First-principles data

With rev-vdW-DF2, we obtain for Cl in place of one Si atom 0.6 Å below the Si-terminated hexagonal MoSi2(10-11) surface (Cl does not stay on-site when relaxed) (remark: this method missed its lab check on pure metals) a substitution energy (Cl taken from gaseous HCl minus ½ H2, Si returned to solid Si) of -0.25 eV and a segregation energy (from the like site 4.5 Å deep, negative if this site is favored) of -4.27 eV.
With RPBE on rescaled rev-vdW-DF2 geometries, we obtain for O in place of one Si atom in the top plane of the Si-terminated C49-TiSi2(021) surface (axes a < c < b, O relaxes off the site) (remark: the same calculation in rev-vdW-DF2 missed its lab check on pure metals; the real surface would probably be partly covered by its own adatoms) a substitution energy (O taken from gaseous H2O minus H2, Si returned to solid Si) of -0.85 eV and a segregation energy (from the like site 5.4 Å deep, negative if this site is favored) of -2.75 eV.
Calculations on a single Ge-for-Ni substitution 4.0 Å under the mixed Ni–Si termination of NiSi(111) (indexed with b < a < c) with BEEF-vdW on rescaled rev-vdW-DF2 geometries (remark: the same calculation in rev-vdW-DF2 missed its lab check on pure metals) yield a substitution energy (Ge taken from solid Ge, Ni returned to ferromagnetic solid Ni) of 2.91 eV.
With r2SCAN+rVV10 on rescaled rev-vdW-DF2 geometries, we obtain for As in place of one Ir atom 1.8 Å below the Ir(100) surface (remark: the same calculation in rev-vdW-DF2 missed its lab check on pure metals; the real surface reconstructs, unlike this one; metastable, as a structure with a displaced host atom lies lower) a substitution energy (As taken from gaseous AsH3 minus 3/2 H2, Ir returned to solid Ir) of 0.81 eV and a segregation energy (from the like site 3.8 Å deep, negative if this site is favored) of -0.19 eV.
Calculations on S in place of one Ir atom 0.8 Å below the Si-terminated IrSi(011) surface (axes b < a < c, S relaxes off the site) with rev-vdW-DF2 (remark: this method missed its lab check on pure metals) yield a substitution energy (S taken from gaseous H2S minus H2, Ir returned to solid Ir) of 0.20 eV.
With BEEF-vdW on rescaled rev-vdW-DF2 geometries, we obtain for Ag_Al in Al₃Ti(110) (Al-terminated, top-plane site) (remark: the same calculation in rev-vdW-DF2 missed its lab check on pure metals) a substitution energy (Ag taken from solid Ag, Al returned to solid Al) of 0.50 eV and a segregation energy (from the like site 5.4 Å deep, negative if this site is favored) of -0.70 eV.
Calculations on S in place of one Al atom in the top plane of the Al/Rh-terminated RhAl(110) surface (S relaxes off the site) with r2SCAN+rVV10 on rescaled rev-vdW-DF2 geometries (remark: the same calculation in rev-vdW-DF2 missed its lab check on pure metals) yield a substitution energy (S taken from gaseous H2S minus H2, Al returned to solid Al) of 1.04 eV and a segregation energy (from the like site 4.3 Å deep, negative if this site is favored) of -3.30 eV.
With RPBE on rescaled rev-vdW-DF2 geometries, we obtain for Ge in place of one Ni atom 1.7 Å below the ferromagnetic Ni(100) surface (remark: the same calculation in rev-vdW-DF2 missed its lab check on pure metals) a substitution energy (Ge taken from solid Ge, Ni returned to ferromagnetic solid Ni) of -0.70 eV and a segregation energy (from the like site 5.2 Å deep, negative if this site is favored) of 0.09 eV.
Calculations on Mg replacing one Rh atom at a depth of 0.8 Å in Si-terminated RhSi(011) (MnP structure) (axis convention b < a < c, Mg relaxes away from the substitutional site) with rev-vdW-DF2 (remark: this method missed its lab check on pure metals) yield a substitution energy (Mg taken from solid Mg, Rh returned to solid Rh) of 1.08 eV and a segregation energy (from the like site 3.3 Å deep, negative if this site is favored) of -0.58 eV.
Calculations on Sb in place of one Pt atom in the top plane of the Pt(111) surface with rev-vdW-DF2 (remark: this method missed its lab check on pure metals) yield a substitution energy (Sb taken from gaseous SbH3 minus 3/2 H2, Pt returned to solid Pt) of -3.26 eV and a segregation energy (from the like site 4.6 Å deep, negative if this site is favored) of -1.19 eV.
Calculations on Cu in place of one Pt atom 1.0 Å below the Si-terminated PtSi(011) surface (axes b < a < c) with BEEF-vdW on rescaled rev-vdW-DF2 geometries (remark: the same calculation in rev-vdW-DF2 missed its lab check on pure metals) yield a substitution energy (Cu taken from solid Cu, Pt returned to solid Pt) of 1.43 eV and a segregation energy (from the like site 4.0 Å deep, negative if this site is favored) of 0.02 eV.
With RPBE on rescaled rev-vdW-DF2 geometries, we obtain for substitutional W at a top-layer Al site of the Al-terminated θ-CuAl₂(001) surface (remark: the same calculation in rev-vdW-DF2 missed its lab check on pure metals) a substitution energy (W taken from solid W, Al returned to solid Al) of 1.77 eV and a segregation energy (from the like site 4.7 Å deep, negative if this site is favored) of 0.55 eV.
Calculations on Al on Zr's site in amorphous Zr61Ni39 (mean over sites) with RPBE on r2SCAN geometries (remark: not checked against measurements; a learned potential made the glass; only 2 sites gave a value) yield a substitution energy (against bulk Al and bulk Zr) of -0.50 eV.
With PBEsol on r2SCAN geometries, we obtain for substitutional Ru on the Ta site in amorphous Ta₄N (averaged over the different sites) (remark: not checked against measurements; a learned potential made the glass) a substitution energy (against bulk Ru and bulk Ta) of 0.17 eV.
Calculations on one W dopant at a first-layer Rh lattice site of the Rh(111) slab with rev-vdW-DF2 (remark: this method missed its lab check on pure metals) yield a substitution energy (W taken from solid W, Rh returned to solid Rh) of -0.63 eV and a segregation energy (from the like site 4.3 Å deep, negative if this site is favored) of 0.48 eV.
With rev-vdW-DF2, we obtain for Ni-terminated δ-Ni₂Si(100) with Br substituted for one Ni atom 3.8 Å below the surface (axis convention b < a < c, Br relaxes away from the substitutional site) (remark: this method missed its lab check on pure metals; the clean slab may be magnetic) a substitution energy (Br taken from gaseous HBr minus ½ H2, Ni returned to ferromagnetic solid Ni) of 4.37 eV.
Calculations on Ge substituting for one Si atom at a depth of 3.0 Å in Co/Si-terminated CoSi(100) with r2SCAN+rVV10 on rescaled rev-vdW-DF2 geometries (remark: the same calculation in rev-vdW-DF2 missed its lab check on pure metals; the slab may have a lower magnetic state; the clean slab may be magnetic) yield a substitution energy (Ge taken from solid Ge, Si returned to solid Si) of 1.02 eV.
With r2SCAN+rVV10 on rescaled rev-vdW-DF2 geometries, we obtain for Sb substituting for one Co atom at a depth of 4.1 Å in Al/Co-terminated CoAl(110) (remark: the same calculation in rev-vdW-DF2 missed its lab check on pure metals; the slab may have a lower magnetic state) a substitution energy (Sb taken from gaseous SbH3 minus 3/2 H2, Co returned to ferromagnetic solid Co) of 3.49 eV.
Calculations on Ru on W's site in amorphous W2C (mean over sites) with PBEsol on r2SCAN geometries (remark: not checked against measurements; a learned potential made the glass) yield a substitution energy (against bulk Ru and bulk W) of 0.19 eV.
With r2SCAN+rVV10 on rescaled rev-vdW-DF2 geometries, we obtain for Cl-doped Mo(111) (one substitutional dopant, site 2.5 Å below the surface) (remark: the same calculation in rev-vdW-DF2 missed its lab check on pure metals) a substitution energy (Cl taken from gaseous HCl minus ½ H2, Mo returned to solid Mo) of 4.43 eV and a segregation energy (from the like site 5.2 Å deep, negative if this site is favored) of 0.05 eV.
With rev-vdW-DF2, we obtain for Ge in place of one Ta atom 3.3 Å below the Si-terminated TaSi2(10-12) surface (remark: this method missed its lab check on pure metals; metastable, as a structure with a displaced host atom lies lower) a substitution energy (Ge taken from solid Ge, Ta returned to solid Ta) of 3.92 eV and a segregation energy (from the like site 4.2 Å deep, negative if this site is favored) of -0.36 eV.
With PBEsol on r2SCAN geometries, we obtain for substitutional Ir on the Ru site in amorphous Ru₅₀Ta₅₀ (averaged over the different sites) (remark: not checked against measurements; a learned potential made the glass; only 2 sites gave a value) a substitution energy (against bulk Ir and bulk Ru) of -0.63 eV.
Calculations on substitutional Zn on one Si site 1.9 Å below the Si-terminated NbSi₂(101̄2) surface with rev-vdW-DF2 (remark: this method missed its lab check on pure metals) yield a substitution energy (Zn taken from solid Zn, Si returned to solid Si) of 1.35 eV and a segregation energy (from the like site 4.1 Å deep, negative if this site is favored) of 0.22 eV.
Calculations on Zn in place of one W atom 4.4 Å below the W(110) surface with RPBE on rescaled rev-vdW-DF2 geometries (remark: the same calculation in rev-vdW-DF2 missed its lab check on pure metals) yield a substitution energy (Zn taken from solid Zn, W returned to solid W) of 1.16 eV.
With rev-vdW-DF2, we obtain for Sn-doped Ta(110) (one substitutional dopant, site 4.6 Å below the surface) (remark: this method missed its lab check on pure metals) a substitution energy (Sn taken from solid α-Sn, Ta returned to solid Ta) of -0.17 eV.
Calculations on Sb in place of one N atom in the top plane of the TiN(100) surface (Sb relaxes off the site) with r2SCAN+rVV10 on rescaled rev-vdW-DF2 geometries (remark: the same calculation in rev-vdW-DF2 missed its lab check on pure metals) yield a substitution energy (Sb taken from gaseous SbH3 minus 3/2 H2, N returned to gaseous NH3 minus 3/2 H2) of -0.80 eV.
With r2SCAN, we obtain for Na on W's site in amorphous W2C (mean over sites) (remark: not checked against measurements; a learned potential made the glass) a substitution energy (against bulk Na and bulk W) of 1.46 eV.
With RPBE on rescaled rev-vdW-DF2 geometries, we obtain for N in place of one Co atom in the top plane of the ferromagnetic Co(0001) surface (N does not stay on-site when relaxed) (remark: the same calculation in rev-vdW-DF2 missed its lab check on pure metals; metastable, as the impurity lies lower away from the site) a substitution energy (N taken from gaseous NH3 minus 3/2 H2, Co returned to ferromagnetic solid Co) of 2.31 eV and a segregation energy (from the like site 4.0 Å deep, negative if this site is favored) of -0.75 eV.
Calculations on Cu in place of one Ti atom 1.3 Å below the Al-terminated γ-TiAl(110) surface (indices of the four-atom cell) with r2SCAN+rVV10 on rescaled rev-vdW-DF2 geometries (remark: the same calculation in rev-vdW-DF2 missed its lab check on pure metals; the slab may have a lower magnetic state) yield a substitution energy (Cu taken from solid Cu, Ti returned to solid Ti) of 0.73 eV and a segregation energy (from the like site 4.2 Å deep, negative if this site is favored) of 0.07 eV.
With r2SCAN+rVV10 on rescaled rev-vdW-DF2 geometries, we obtain for a single O-for-Al substitution 2.5 Å under the mixed Al–Sc termination of Al₃Sc(111) (O does not stay on-site when relaxed) (remark: the same calculation in rev-vdW-DF2 missed its lab check on pure metals; metastable, as the impurity lies lower away from the site) a substitution energy (O taken from gaseous H2O minus H2, Al returned to solid Al) of 0.23 eV and a segregation energy (from the like site 4.9 Å deep, negative if this site is favored) of -0.19 eV.
Calculations on substitutional Al at the Mo site 2.4 Å below the Si-terminated Mo₃Si(110) surface with RPBE on rescaled rev-vdW-DF2 geometries (remark: the same calculation in rev-vdW-DF2 missed its lab check on pure metals) yield a substitution energy (Al taken from solid Al, Mo returned to solid Mo) of 0.65 eV and a segregation energy (from the like site 4.1 Å deep, negative if this site is favored) of -0.05 eV.
With BEEF-vdW on rescaled rev-vdW-DF2 geometries, we obtain for C in place of one Si atom in the top plane of the Si-terminated CoSi2(111) surface (remark: the same calculation in rev-vdW-DF2 missed its lab check on pure metals; the thin clean slab is slightly more stable with its upper planes slid) a substitution energy (C taken from gaseous CH4 minus 2 H2, Si returned to solid Si) of 3.64 eV.